{"formula": "4H-SiC", "sg": "P6₃mc, #186", "case": "Ir-on-C substitution, 4H, C(k) site, q = +1, free-carrier scattering neglected, directionally averaged", "xc": "PBEsol (partly with r2SCAN force constants) + T-matrix and Boltzmann transport", "remark": "the same calculation in r2SCAN missed its lab check on dopants that give free carriers; the defect's scattering is probably a little low; rough, as it's largely extrapolated to long waves; from a small supercell, whose images affect the defect strongly", "lattice thermal conductivity at 300 K for a defect concentration of 1 × 10²¹ cm⁻³ [W/m·K]": 29.9}